Simulation summary

Q: What does ωB97M-V//ωB97X-D3(BJ) give for the CCl⁺ + H dissociation pathway of isolated CHCl⁺ (remark: not checked against measurements)?
A: The dissociation energy at 0 K is 3.02 eV.

Task: estimate the transition-state theory on ωB97M-V//r2SCAN+rVV10 result for the reaction O-Sn(NMe2)3* + H2O → O-Sn(NMe2)2(OH)* + HNMe2 (co-reactant's ligand exchange; following O-H* + Sn(NMe2)4 → O-Sn(NMe2)3* + HNMe2; the grafted Sn is bonded to one O of the surface) on hydroxylated α-cristobalite SiO$_2$(101) with 4.9 single silanols per nm² (slab model with a 1.63 nm² lateral cell) (remark: r2SCAN+rVV10 missed its lab check on barriers; a barrierless path may exist; a lower path may exist; the products lie above the transition state).
Answer: log10 of the rate constant of crossing the barrier in s⁻¹ (from the adsorbed state, 400 °C) 9.7

Task: estimate the DFT (PBEsol) result for the Bi_Cu substitutional defect at the Σ5(310)[001] STGB in fcc Cu (uniaxial tensile strain along the GB normal at 0 K with fixed transverse dimensions, one bismuth atom per 0.20 nm² of GB, bicrystal of 40 sites, 3.6 Å wide at its narrowest, 12 Å between GBs) (remark: not checked against measurements).
Answer: change in the ideal tensile strength from the clean boundary's -27.8 %

Task: estimate the DFT (r2SCAN) result for MoSi2 in I4/mmm (C11b structure, in shear on (010) along [100], other stresses relaxed) (remark: past the first instability in r2SCAN).
Answer: distance between the Mo-Si neighbours that the load stretches most (at 17.5% shear strain) 2.819 Å, distance between the Mo-Si neighbours that the load stretches most (at 21% shear strain) 2.869 Å, distance between the Mo-Si neighbours that the load stretches most (at 24.5% shear strain) 2.921 Å, distance between the Mo-Si neighbours that the load stretches most (at 28% shear strain) 2.975 Å, distance between the Mo-Si neighbours that the load stretches most (at 31.5% shear strain) 3.030 Å and distance between the Mo-Si neighbours that the load stretches most (at 35% shear strain) 3.080 Å

Task: estimate the DD-PBE0 on HSE06 geometries result for a Hf–vacancy defect pair (HfIn–VIn) in IGZO in P2/m, #10 (Ga and Zn ordered in rows, charge -1, spin 1/2, on the In site with 6 O at a mean 2.19 Å and the In site with 6 O at a mean 2.19 Å, about C1 symmetry, nucleus: Hf with 6 O at 1.96 to 2.25 Å, part of the defect, 5.24 Å from the atom with the most spin) (remark: the isotropic part lacks core polarization).
Answer: isotropic ¹⁷⁷Hf hyperfine coupling a -0.10 MHz and axial ¹⁷⁷Hf hyperfine coupling b (A∥ = a + 2b) 0.03 MHz

Task: estimate the B2GP-PLYP-D3(BJ)//ωB97X-D3(BJ) result for the gas-phase electron-impact dissociative ionization SiOCl$_2$ + e⁻ → O⁺ + SiCl$_2$ + 2e⁻ (remark: not checked against measurements).
Answer: thermochemical threshold energy at 0 K 19.12 eV

Q: What does DFT (LDA) give for polar orthorhombic (Pca21) HfO$_2$ with Sc on 18.8% of the cation sites and compensating vacancies on 4.69% of the O sites (mechanically free, single Hf$_{26}$Sc$_6$O$_{61}$ SQS, monodomain, long axis as 1, polarization as 3, sign of P taken from the fluorite reference) (remark: not checked against measurements; the polar phase is strongly distorted; a more distorted form of the stress-free polar phase is lower; functionals disagree widely)?
A: The piezoelectric constant e33 is 1.97 C/m².

Q: What does DFT (PBEsol) give for monoclinic (P21/c) Hf0.5Zr0.5O2 with La on 3.12% of the cation sites and Ta on 3.12% of the cation sites (stress-free, one quasi-random Hf15Zr15LaTaO64 cell) (remark: not checked against measurements)?
A: The mean optical permittivity is 5.16.

Q: What does LDA on PBEsol geometries give for cobalt atoms randomly occupying silicon lattice sites in cobalt monosilicide in P2$_1$3, #198 (defect site fraction 6.2/100 overall, 12% on Si sites, spin-polarized with FM initial guess)?
A: The density of states at the Fermi level is 0.77 states/(eV atom).

Q: What does ωB97M-V//ωB97X-D3(BJ) give for the gas-phase dissociative ionization e⁻ + TiMeCl3 → TiCl3⁺ + CH3 + 2 e⁻ (remark: not checked against measurements)?
A: The thermochemical threshold energy at 0 K is 11.29 eV.

Q: What does LAK + Landauer transport give for P at the Σ7(321)[$\bar{1}$11] symmetric tilt GB in bcc Mo (on Mo sites, solute coverage 2.69 atoms/nm²) (remark: the same calculation in r2SCAN missed its lab check on pure metals' clean boundaries; the solute changed the boundary's structure; may not be converged)?
A: The specific resistance added to the clean boundary's is 0.334 fΩ m², the specific resistance is 1.14 fΩ m², the mean electron reflection probability is 56.5 % and the Landauer conductance per area is 0.4979 ×10¹⁵ S/m².

Q: What does HISS give for a Ga dangling bond (backed by three N) with added O near the interface of SiO2 on the polar faces of GaN (SiO$_2$/GaN interface 1, gallium-polar (0001) orientation of the GaN, 0.6 Å into the GaN) (remark: one site in one model; a lower structure may be missing; the passivant also bonds to other atoms; a nearby site is lower; a lower state of another sort isn't counted; the same calculation in HSE06 missed its lab check)?
A: The transition level above valence band of GaN (+1/-1) is 1.39 eV.